- NaMnCr₃S₆ (space group C2): hybrid DFT (HSE06) theoretical energy band gap 1.88 eV
- TaRhSi (space group Pnma): DFT-PBE shear modulus G 119 GPa, Young's modulus 306 GPa